Mg$_2$Pb$_2$SnS$_5$ in R-3m was studied in MACE-MPA-0 (machine-learned potential), where its atomic volume equals 22.8 Å3/atom. Within HSEsol, a neutral Ti vacancy (site 1 of 3) in Ti3CrAl2C2 in P3m1 (32-atom cell) is found to have a mean density of states in a window of roughly ±0.4 eV centred on E$_F$ of 0.311 states/eV per atom, a spin polarization ratio near the Fermi energy of -4.02 % and a maximum site-projected spin moment of 1.985 μ_B. Li$_2$H$_6$S$_3$O in Cm was studied in rev-vdW-DF2 (remark: doubtful: the cell and its end members may not have kept one structure), where its enthalpy of mixing ΔH$_{mix}$ from the C2/m end members LiH$_3$O$_2$ and LiH$_3$S$_2$ equals 53.72 meV/atom. Within PBEsol, FeCo$_2$Ni$_2$(0001) surface in R-3m (film 10.1 angstroms in thickness) is found to have a magnetic moment of 1.45 μ_B/atom. Within PBEsol, a Cu dopant on a Ga site in Mg$_2$Zn$_3$Ga$_4$ in Fmmm (site fraction 1/16) is found to have a substitution energy of -0.04 eV. K2Rb3AuO2Te in Pmm2 was studied in PBEsol, where its polycrystalline shear modulus in the Voigt-Reuss-Hill approximation equals 10.52 GPa, its isotropic Young's modulus in the Voigt–Reuss–Hill (VRH) scheme equals 27.36 GPa, its highest Γ-point phonon frequency of the simulation cell equals 588.1 cm⁻¹, its enthalpy of mixing ΔH$_{mix}$ from the P4/mmm end members K$_5$AuO$_2$Te and Rb$_5$AuO$_2$Te equals 7.298 meV/atom, its Poisson's ratio ν$_H$ in the Hill approximation equals 0.300 and its longitudinal acoustic velocity (polycrystalline average) equals 3.019 km s⁻¹. NbRu$_3$Ge$_2$ in P4/mmm was studied in r²SCAN, where its lattice parameter a equals 3.005 Å, its c equals 9.492 Å, its volumetric mass density equals 10.49 g/cm³, its average nearest-neighbor distance equals 2.607 Å and its separation of the closest pair of atoms equals 2.563 Å. Within rev-vdW-DF2, a free-standing 2D crystal of MnAlTe$_4$ in P2/m (2 layers thick) is found to have a spin polarization ratio near the Fermi energy of 4.07 % and a maximum site-projected spin moment of 2.914 μ_B.